DFT results

- h-BN [P63/mmc], Si on B's site next to interstitial H, at the measured lattice, charge 0, atom: N with 2 B at 1.43 Å and 1 Si at 1.68 Å, 1.7 Å from the defect: PBEsol ΔSCF on r2SCAN geometries (remark: such values missed their lab check) ΔBE(N 1s) vs. defect-free bulk -0.35 eV
- AlN(0001) with 75% OH and 25% H₂O on the top-layer Al sites, N atom (in C8H26HfN4; bonded to 2 C and Hf; one of 2 alike) of reacted Hf(NMe2)4 (turned into C8H26HfN4 (with H2 from the slab, on O)), at a coverage of 1.00/nm²: HSE06 ΔSCF on r2SCAN+rVV10 geometries (remark: not checked against measurements; the slab has an unscreened polarization field; the surface is metastable, as it has a lower form; other products may be lower) ΔE_B(N 1s) vs. N bonded to 2 C and 1 Hf in Hf(NMe2)4(g) 0.72 eV